Calculated properties

Formula; Case; Theory; Remark; Core-level Ir 4f7/2 binding energy (from the Fermi level, calibrated to one measured line) [eV]; Core-level Ir 4f7/2 binding-energy shift (relative to the substrate's own line) [eV]
adsorbate-free Ir (111) facet; "surface Ir atom (bonded to H and 9 Ir; level with the adsorbate-free surface's top heavy atom; one of 3 alike) beside the adsorbed product of the step OMe* → H2C=O* + H* (earlier: OMe is adsorbed alone), coverage = 0.98/nm2"; PBEsol ΔSCF on r2SCAN+rVV10 geometries; the product may have lower forms; 60.36; -0.44